Calculated properties

r2SCAN predicts that a Zn atom (bonded to 5 O; to 4 O without the defect; 3.76 Å from the defect) at interstitial H (charge +1; as a hydroxyl; nearest metals Zn at 2.3 Å, In at 2.5 Å, In at 2.6 Å, Ga at 2.8 Å and Zn at 3.0 Å) in InGaZnO4 in the amorphous phase (remark: such values missed their lab check; a learned potential made the glass) has a ⁶⁷Zn quadrupolar coupling constant C_Q of 18.6 MHz and a quadrupolar asymmetry of 0.63.